Simulation summary

Compound, Case, Theory, Remark, Result
(101) face of α-cristobalite (SiO2) bearing 4.9 NH2 per square nanometre, "reaction N-H* + MgCp2 → N-Mg(C5H5)* + CpH (first ligand exchange), periodic cell with a 1.63 nm² cross section", transition-state theory on r2SCAN+rVV10, "this method missed its lab check on barriers; the surface is metastable, as it has a lower form", log10 of the rate constant (s⁻¹) for reaction from the adsorbed state at 100 °C 2.6; log10 of the rate constant (s⁻¹) for reaction from the adsorbed state at 200 °C 4.8; log10 of the rate constant (s⁻¹) for reaction from the adsorbed state at 300 °C 6.2; log10 of the rate constant (s⁻¹) for reaction from the adsorbed state at 400 °C 7.2
Cl-terminated m-HfO2(-111) (9.2 Cl nm⁻²), "ligand transfer Cl* + HBr → Br* + HCl, which hands Br to a top Hf atom (originally bonded to 4 O and 3 Cl), lateral cell area of 1.31 nm²", r2SCAN+rVV10, this method missed its lab check on barriers; a far lower form of the product probably exists; a lower path may exist; includes the strain of a crowded layer, reverse activation energy from the adsorbed products 1.47 eV